First-principles data

Compound, Space group, Theory, Result
orthorhombic Gd1 Li1 O2, Pca2_1, "a learned potential, on a structure that the potential relaxed and DFT didn't", "MLIP-relaxed volume (no DFT relaxation) 11.26 Å^3/atom; MLIP formation energy (MLIP-relaxed structure, no DFT relaxation) -3.101 eV per atom; MLP-predicted formation energy with respect to competing phases for a structure relaxed by the MLP only, without DFT 64 meV/atom"
monoclinic Co5 I12 Na2, P2/m, "PET-OMat, harmonic (on a structure that the potential relaxed and DFT didn't)", "frequency of the softest zone-centre optic mode with a machine-learning interatomic potential (negative when imaginary) 10 cm-1; highest Γ-point phonon frequency without LO-TO splitting (machine-learning potential) 169 cm-1; lowest cell-doubling zone-boundary phonon frequency (MLIP, imaginary modes shown as negative) 2 cm-1; MLIP minimum phonon frequency ω_min (negative if imaginary, otherwise 0) 0 cm-1; maximum phonon frequency (machine-learning potential) 169 cm-1; ⟨ω_ph⟩ (ML potential) 84 cm-1"